Computed values

Calculations on a palladium substitutional on magnesium in magnesium zinc selenide (MgZnSe2) (space group P-4m2) (alloy with an ordered atomic arrangement) with r2SCAN+rVV10 with HSE06 band edges (remark: less sure for a partly filled d or f shell; the host's gap may be too narrow) yield a (1+/0) thermodynamic transition level above the valence band edge of 0.80 eV, a (1+/0) thermodynamic transition level below the conduction band edge of 2.15 eV, a (0/1−) thermodynamic transition level above the valence band edge of 1.73 eV and a (0/1−) thermodynamic transition level below the conduction band edge of 1.21 eV.
With r²SCAN, we obtain for P at a vacancy trap on the Ti sublattice of titanium silicide (TiSi2) (space group Cmcm) (phosphorus with 8 Si in its first coordination shell) a lowest of the three local vibrational mode energies of P (host atoms fixed) of 28 meV, a second-lowest of the three local vibrational mode energies of P (host atoms fixed) of 28 meV and an energy of the highest of the three local vibrational modes of P in a frozen host lattice of 43 meV.
With LAK on r2SCAN geometries, we obtain for an O atom (bonded to 2 In and 2 Zn; 3.14 Å from the defect) at an O vacancy (charge 0; the missing O was bonded to 2 In and 2 Zn; nearest metals Zn at 1.8 Å, In at 2.2 Å, In at 2.2 Å, Zn at 2.4 Å and Zn at 3.1 Å) in amorphous In-Zn oxide (In:Zn = 1:3) (remark: such values missed their lab check; a learned potential made the glass; it may ionize in a larger cell) a ¹⁷O QCC (C_Q) of 3.45 MHz.
Calculations on the band of the bend of CH bonded to two C and Pt (mixed with the C-C stretch of CH bonded to two C and Pt; the 5th highest in wavenumber of 7 such; one mode per cell) at the reacting site after the step Pt(MeCp)Me3 → Pt(MeCp)Me2* + Me* on Ru(0001) surface with a (2×2) overlayer of O in hcp hollows at 0.25 ML coverage (cell covering 1.0 square nanometres) with r2SCAN+rVV10 (remark: the product may have lower forms) yield a relative contribution of the named vibration to the band of 48 %.
With PBE0-D3(BJ) on a saddle from the learned potential OrbMol-v2, we obtain for the gas-phase oxidative addition Ru(PhEt) + CH4 → RuH(PhEt)(CH3) (PhEt: ethylbenzene) (remark: not checked against measurements; DFT didn't confirm this saddle) an Eel(TS) − Eel(separated reactants) for singlet step 1 of 2 of 95.4 kJ mol⁻¹ and an Eel(TS) − Eel(separated reactants) for singlet step 2 of 2 of 18.4 kJ mol⁻¹.
With transition-state theory on rev-vdW-DF2 with r2SCAN+rVV10's prefactor, we obtain for Al_1 on monolayer MoTe2 (remark: the same calculation in r2SCAN+rVV10 missed its lab check on barriers; the program warned about an electronic state; only a scale, as the barrier is under 3 kT) a surface-diffusion hop rate per path, lowest-barrier direction, 400 °C of 2.9e+11 s⁻¹.
With r²SCAN, we obtain for layered hexagonal AlN alloyed with Mg and Hf (16.7% and 16.7% of the cation sublattice, respectively), flat layers imposed (epitaxially strained to the (0001) plane of the wurtzite phase at -2% biaxial strain, single Al32Mg8Hf8N48 SQS) (remark: not checked against measurements) an a lattice parameter of 3.175 Å and a cell parameter c of 4.656 Å.
With harmonic transition-state theory on rev-vdW-DF2, we obtain for the reaction IrO(MeCp)* → IrO* + (MeCp)* on Ir(100) (remark: this method missed its lab check on barriers; an adsorbate's ring lies on the surface, and has nearly left its metal) a lg(k_fwd/s⁻¹) at 200 °C of 10.6, a lg(k_fwd/s⁻¹) at 300 °C of 11.0 and a lg(k_fwd/s⁻¹) at 400 °C of 11.3.
With r2SCAN ΔSCF on r2SCAN+rVV10 geometries, we obtain for an O atom (in Cl2MoO; bonded to Mo) of the adsorbed product of the step MoO2Cl2 → MoOCl2* + O* on bare Cu(111) slab (areal coverage of 1.14 per square nanometer) (remark: its lab check passed, but had no case like this; not fully relaxed in its magnetic state; the product may have lower forms) a BE(O 1s) relative to the Fermi edge with single-line experimental calibration of 530.38 eV.
With rev-vdW-DF2, we obtain for adsorbed CH3CH2O on Pt(111) a Bader charge on the adsorbate (net) of -0.33 e, a ΔΦ (after minus before adsorption) at one adsorbate per 1.29 nm² of -0.66 eV and a wavenumber of the stiffest harmonic adsorbate mode of 3013 cm⁻¹.
Calculations on SiH3N(CH3)2* → N(CH3)2* + SiH3* on the Ni/Si-terminated NiSi(010) surface (b < a < c) with harmonic transition-state theory on RPBE//rev-vdW-DF2 yield a lg(k_fwd/s⁻¹) at 200 °C of 10.8, a lg(k_fwd/s⁻¹) at 300 °C of 11.4, a lg(k_fwd/s⁻¹) at 400 °C of 11.8 and a common logarithm of the reaction probability per molecule striking the surface from the gas at 300 °C of -4.3.
Calculations on the reaction 6 Ni(s) + B2H6(g) → 2 Ni3B(s) + 3 H2(g) with rev-vdW-DF2 (remark: not checked against measurements) yield a reaction energy from total electronic energies of -2.21 eV, a ΔG_rxn (200 °C, each gas at 1 bar) of -3.62 eV, a ΔG_rxn (300 °C, each gas at 1 bar) of -3.83 eV and a ΔG_rxn (400 °C, each gas at 1 bar) of -4.06 eV.
With optB86b-vdW on r2SCAN geometries, we obtain for Pt on Hf's site in HfB2 (space group P6/mmm) (remark: not checked against measurements; may not be converged with the cell's size) a heat of solution of platinum (references: bulk Pt and bulk Hf) of 5.65 eV.
Calculations on the band of the Si-O stretch of O bonded to Ru and Si (one mode per cell) at the reacting site before the step O-Ru(C5H5)* + HCOOH → O-Ru(O2CH)* + CpH (earlier: RuCp2 binds at O-H and loses Cp as CpH) on hydroxylated (101) face of α-cristobalite SiO2 with 4.9 OH nm⁻² present as single silanols (cell covering 1.6 square nanometres) with rev-vdW-DF2 (remark: not checked against measurements) yield an IIR per cell (E ⊥ surface) of 200 km/mol.
With r2SCAN+rVV10//rev-vdW-DF2, we obtain for the reaction Al(CH3CH(CH2)CH3)2* → Al(CH3CH(CH2)CH3)* + CH3CH(CH2)CH3* on Al/Cu-terminated η2-CuAl(001) (axes b < c < a) (remark: this method puts whole depositions too far uphill) a ΔEr (each adsorbed species calculated separately) of -0.04 eV.
Calculations on neutral Si–O bond hydrolysis in SiF3–OSi(OH)3 (SiO2 cluster model) in water (associative reaction in pure water with 4 more waters included explicitly) with LC-ωPBE-D3(BJ)/SMD//B3LYP-D4 (remark: this method missed its lab check) yield a ΔG(TS4) vs. separated reactants (Si–O cleavage, 25 °C) of 40.2 kJ mol⁻¹ and a Gibbs free energy of the product complex relative to the separated reactants at 25 °C of 16.6 kJ mol⁻¹.